With TASK, we obtain for CdCaAsI (space group Pmm2) (fixed CaMgAsI cell) an effective mass of electrons of 0.27 mₑ.

Calculations on alpha-PbO2-type zinc(II) fluoride with GLLB-SC yield an effective mass of electrons of 0.50 mₑ.

With r2SCAN, we obtain for NaAgSe (space group P4/nmm) an effective mass of electrons of 0.12 mₑ.

Calculations on ScAsSe2Te (space group R3m) with PBE+D3(BJ) (remark: doubtful: the gap is so narrow that the bands may be inverted) yield an effective mass of electrons of 0.57 mₑ.

With rev-vdW-DF2, we obtain for B12GeC2 (space group Cm) (ε = +2.4% along [001], all other strain components zero) (remark: doubtful) an effective mass of electrons of 0.43 mₑ.

With PBE+D3(BJ), we obtain for Ga3AlO6 (space group Cm) an effective mass of electrons of 0.28 mₑ.

With PBEsol, we obtain for Ga3Al2P4As (space group Cm) (+1% uniaxial strain along [001]) (remark: doubtful) an effective mass of electrons of 0.35 mₑ.

Calculations on WSSe (space group P3m1) (+2.4% biaxial strain in (0001), no Poisson relaxation) with PBE+D3(BJ) yield an effective mass of electrons of 0.42 mₑ.